DFT results

| compound | space group | case | method | remark | result | experiment |
|---|---|---|---|---|---|---|
| orthorhombic MgO3V | Cmcm, #63 | Mn-on-Mg substitution, 1 in every 6 substituted | HSE06 hybrid DFT | - | substitution energy 1.8 eV | - |
| tetragonal vanadium(IV) oxide | I4/m, #87 | (100) slab, film thickness 10.0 Å | HSE06 hybrid DFT | doubtful: it includes the strain energy of another functional's geometry | specific surface energy 0.3 J m-2 | - |
| monoclinic In4Pt2Rh | C2/m, #12 | - | r2SCAN+rVV10 | - | theoretical energy band gap 0.0 eV | - |
| trigonal As2Be2LiNa | P-3m1, #164 | (11-20) slab, film thickness 3.8 Å | TASK | - | ionization potential 4.0 eV | - |
| Tl3Al2GaSe4Te2 | Cm | - | r2SCAN+D3(BJ) | - | mean nearest-neighbour (NN) distance of gallium for a coordination number of 4 2.608 Å; mean nearest-neighbour (NN) distance of aluminum for a coordination number of 4 2.515 Å | - |
| trigonal Fe2Mn | P-3m1, #164 | - | r2SCAN meta-GGA | - | mean density of states in a window of roughly ±0.4 eV centred on EF 0.876 states/eV per atom; DOS spin polarization near EF 41.99 %; max. atomic spin moment ms 2.449 μ_B | - |
| Zr5Sb3Se | P63/mcm | S substituting for Se, 1 in 4 | SOGGA | - | mean density of states in a window of roughly ±0.4 eV centred on EF 0.559 states/eV per atom | - |
| triclinic Cd5STe6Zn2 | P1, #1 | - | GW (G0W0 from r2SCAN) | - | theoretical largest energy gap near the Fermi level 1.522 eV; theoretical E_gap (HOMO-LUMO) 1.522 eV | - |
| monoclinic HfO12Pd4Ti | C2/m, #12 | - | DFT (PBEsol) | - | ΔE_mix vs. P-31m TiPd2O6 and P-31m HfPd2O6 7.967 meV per atom | - |
| cubic ordered Mg0.25Hg0.75S | P-43m, #215 | Cu-on-Mg substitution, 1 in every 4 substituted | HSE06 hybrid DFT | - | substitution energy 3.5 eV | - |
| orthorhombic rhodium monoarsenide | Pnma, #62 | (100) slab, film thickness 8.4 Å | DFT (PBEsol) | - | E_vac − EF 4.9 eV | - |
| triclinic Ag3AuTa8 | P1, #1 | - | DFT (PBEsol) | doubtful: it relaxed to a cell whose proportions differ from the given one's by over 8% | volume 17 A^3/atom | - |
| β-cristobalite-type germanium oxide | I-42d, #122 | - | RS-DDH | - | onset energy of strong light absorption (abs. coeff. 10/μm) 8.268 eV; reflectance (589 nm) 4.221 %; refractive index at 589 nm 1.517; extinction coefficient κ (λ = 589 nm) 0.000; refractive index at 193 nm 1.641; extinction coefficient κ (λ = 193 nm) 0.000 | GeO2 (quartz, P3121): refractive index = 1.735 |
| monoclinic AuCuSr2 | P21/m, #11 | (010) slab, film thickness 6.7 Å | r2SCAN meta-GGA | - | mean density of states in a window of roughly ±0.2 eV centred on EF 0.505 states/eV per atom | - |
| tetragonal Cl6Cs2CuMn | I4/mmm, #139 | (100) slab, film thickness 3.6 Å | r2SCAN meta-GGA | - | max. atomic spin moment ms 3.741 μ_B | - |
| HfZr3S6Se2 | P1 | neutral Li interstitial, 24-atom cell, from the pure elements | r2SCAN+D3(BJ)-ATM | doubtful: it includes the strain energy of another functional's geometry | energy of formation -1.9 eV | - |